{"compound": "TiCrSb2", "space_group": "P-3m1", "method": "DFT-PBEsol", "remark": "doubtful", "density of states within about 0.2 eV of the Fermi energy [states/eV per atom]": 0.513, "degree of spin polarisation around E_F [%]": -11.11}